Computed values

Q: What does rev-vdW-DF2 give for the reaction Ni(tmeda)Cl2* → Ni(CH3N(CH2)CH2CH2N(CH3)CH3)Cl2* + H* on Al/Ni-terminated NiAl(110) precovered with 5.5 C2H5 per nm² (1.64 nm² cell, tmeda: tetramethylethylenediamine) (remark: this method missed its lab check on clean surfaces' barriers; the layer has a lower arrangement that the search missed; the search may have missed a lower arrangement of the layer; the barrier may be too low, as DFT didn't follow the whole path)?
A: The activation barrier from the adsorbed reactant is 1.72 eV, the energy of the transition state relative to the gas-phase reactant is 0.74 eV and the energy of the transition state less that on the clean surface, both relative to the gas is 1.01 eV.

Q: What does optB88-vdW//rev-vdW-DF2 give for the reaction MoBr4* → MoBr3* + Br* on Si-terminated Mo3Si(110) precovered with 7.4 Br per nm² (1.35 nm² cell) (remark: the same calculation in rev-vdW-DF2 missed its lab check on clean surfaces' barriers)?
A: The activation barrier from the adsorbed reactant is 2.49 eV and the energy of the transition state relative to the gas-phase reactant is 1.88 eV.

Q: What does optB88-vdW//rev-vdW-DF2 give for the reaction Al(CH3CH(CH2)CH3)2(acac)* → Al(CH3CH(CH2)CH3)2* + acac* on Al/Cu-terminated θ-CuAl2(101) (acac: acetylacetonate) (remark: the same calculation in rev-vdW-DF2 missed its lab check; the top lies below the separated reactants or products)?
A: The activation barrier from the adsorbed reactant is 0.09 eV and the energy of the transition state relative to the gas-phase reactant is -1.31 eV.

Task: estimate the RPBE//rev-vdW-DF2 result for the reaction MoH2Cp2* → MoH2(cyclo[CCHCHCHCH])(Cp)* + H* on Mo(110) (remark: an adsorbate's ring lies on the surface, and has nearly left its metal; it probably has a faster way to split).
Answer: activation barrier from the adsorbed reactant 1.01 eV

Task: estimate the rev-vdW-DF2 result for the reaction Ti(CH3)2Cp2* → Ti(CH3)Cp2* + CH3* on Si/Ti-terminated C54-TiSi2(131) (axes a < b < c) (remark: this method missed its lab check; the barrier may be too low, as DFT didn't follow the whole path).
Answer: activation barrier from the adsorbed reactant 0.45 eV and energy of the transition state relative to the gas-phase reactant -1.42 eV

Q: What does RPBE//rev-vdW-DF2 give for Rh(CH2CHCH2)3* → Rh(CH2CHCH2)2(CH2CHCH)* + H* on Rh(100) (remark: a bond is so stretched that an adsorbate may be little more than its pieces; it probably has a faster way to split)?
A: The activation barrier from the adsorbed reactant is 0.27 eV.

Task: estimate the optB88-vdW//rev-vdW-DF2 result for the reaction CH3CH2OH* → CH3CHOH* + H* on Ru(0001) precovered with 2.9 CH2CHCH2 per nm² (1.02 nm² cell) (remark: the same calculation in rev-vdW-DF2 missed its lab check on clean surfaces' barriers).
Answer: activation barrier from the adsorbed reactant 0.94 eV and reverse activation barrier from the separately adsorbed products 0.98 eV

Q: What does optB88-vdW//rev-vdW-DF2 give for the reaction Si2Cl6* → SiCl2SiCl3* + Cl* on Si-terminated tetragonal MoSi2(112) precovered with 3.0 (Cp) per nm² (1.65 nm² cell) (remark: the same calculation in rev-vdW-DF2 missed its lab check on clean surfaces' barriers; the layer rearranges into a higher form than its reference, and a lower one may exist; the search may have missed a lower arrangement of the layer)?
A: The activation barrier from the adsorbed reactant is 0.92 eV and the energy of the transition state relative to the gas-phase reactant is 0.07 eV.

Q: What does optB88-vdW//rev-vdW-DF2 give for the reaction SiHCl3* → SiHCl2* + Cl* on Si-terminated IrSi(011) (axes b < a < c) precovered with 7.6 Cl per nm² (1.57 nm² cell) (remark: the same calculation in rev-vdW-DF2 missed its lab check on clean surfaces' barriers; the layer rearranges into a higher form than its reference, and a lower one may exist)?
A: The activation barrier from the adsorbed reactant is 1.95 eV and the energy of the transition state relative to the gas-phase reactant is 1.49 eV.

Task: estimate the rev-vdW-DF2 result for the elementary step Ni(PF3)4* → Ni(PF3)3* + PF3* on NiSi(111) (Ni/Si termination) precovered with 3.9 CH3 per nm² (1.54 nm² cell) (remark: this method missed its lab check on clean surfaces' barriers; the barrier may be too high, as the path starts above the reactants' lowest state).
Answer: activation barrier from the adsorbed reactant 1.37 eV and energy of the transition state relative to the gas-phase reactant 0.88 eV

Q: What does optB88-vdW//rev-vdW-DF2 give for the H-elimination step cyclo[CH2CH2CH2CH2CH2CH2CHCH]* → cyclo[CH2CH2CH2CHCH2CH2CHCH]* + H* on an Ir(100) slab (remark: the same calculation in rev-vdW-DF2 missed its lab check)?
A: The activation barrier from the adsorbed reactant is 0.73 eV and the energy of the transition state relative to the gas-phase reactant is -1.30 eV.

Q: What does r²SCAN+rVV10//rev-vdW-DF2 give for CH3N(CH2)CHCH(O)N(CH3)CH3* → CH3N(CH)CHCH(O)N(CH3)CH3* + H* on Co(0001) (remark: the same calculation in rev-vdW-DF2 missed its lab check)?
A: The activation barrier from the adsorbed reactant is 0.47 eV.

Task: estimate the RPBE//rev-vdW-DF2 result for the reaction CH2CHC* → CHCHC* + H* on Al/Cu-terminated η2-CuAl(001) (axes b < c < a).
Answer: activation barrier from the adsorbed reactant 1.48 eV

Q: What does RPBE//rev-vdW-DF2 give for the reaction Zr(CH3CH(CH2)CH3)F3* → Zr(CH3C(CH2)CH3)F3* + H* on Al-terminated D023-ZrAl3(110) (remark: the barrier may be too low, as DFT didn't follow the whole path)?
A: The activation barrier from the adsorbed reactant is 0.41 eV.

Task: estimate the r²SCAN+rVV10//rev-vdW-DF2 result for the reaction Ni(PF3)2* → Ni(PF3)* + PF3* on Al-terminated Ni2Al3(10-11) (remark: the same calculation in rev-vdW-DF2 missed its lab check).
Answer: activation barrier from the adsorbed reactant 1.28 eV

Task: estimate the r²SCAN+rVV10//rev-vdW-DF2 result for the surface reaction TiCl4_ad → TiCl3_ad + Cl_ad on Al-terminated Al3Ti(110) in the presence of 17.1 coadsorbed H per nm² (1.4 nm² cell) (remark: the same calculation in rev-vdW-DF2 missed its lab check on clean surfaces' barriers; an adsorbed state may be short-lived; the search may have missed a lower arrangement of the layer).
Answer: activation barrier from the adsorbed reactant 0.20 eV